Calculated properties

| Formula | Space group | System | Theory | Remark | Electron affinity [eV] |
|---|---|---|---|---|---|
| Ba1 O3 Pd1 | P63mc | (10-10)-oriented surface, 14.7-Å-thick slab | HISS | - | 1.60 |
| Ca2 O6 Pb1 Sn1 | - | (010)-oriented slab, slab thickness of about 12 Å, surface indexed in the ordered cell | vdW-DF2 | - | 5.49 |
| Ti2N2O | Cmc21 | (010) surface, 12.0 Å film | HSE | - | 2.22 |
| Na3ScF6 | P21/c | (001) surface, 16.2 Å film | HSE | - | 0.84 |
| GeTe2 | I-42d | (110) surface, 12.4 Å film | HSE | - | 4.71 |
| Bi2 Fe1 O6 Sn1 | P21/c | (010)-oriented surface, 6.0-Å-thick slab | HSE | - | 2.87 |
| Ba1 S3 Te1 | Pnma | (001)-oriented surface, 5.5-Å-thick slab | GGA-PBEsol | - | 2.86 |
| Pt4S3Se3Te2 | Cm | sheet, 2 layers | r²SCAN+D3(BJ) | doubtful | 5.34 |
| N1 Nb1 O3 Zr1 | P21 | (100)-oriented surface, 10.0-Å-thick slab | HISS | - | 3.93 |
| As1 Rh1 Ti1 | - | (110)-oriented slab, slab thickness of about 8 Å, surface indexed in the ordered cell | WC | - | 3.82 |
| Sr2CuCrO3S | P4/nmm | (100) surface, 9.7 Å film | r²SCAN | - | 2.01 |
| Cs2Ga2As2O | - | (110) film, about 8 Å thick (on the ordered crystal's own axes), with Tl for the outermost Cs | TASK | - | 2.30 |
| Cl1 Cs1 F1 | I4/mmm | (110)-oriented surface, 6.0-Å-thick slab | vdW-DF2 | - | 2.66 |
| Cd2 Mg2 S3 Se1 | Cm | (010)-oriented surface, 6.2-Å-thick slab | LDA | - | 3.90 |
| LiCaBi | Pnma | (010) surface, 11.7 Å film | GGA-PBEsol | - | 2.91 |
| Mo1 S2 Se2 W1 | Pmc21 | 2D sheet, 1L | vdW-DF3-opt2 | - | 4.17 |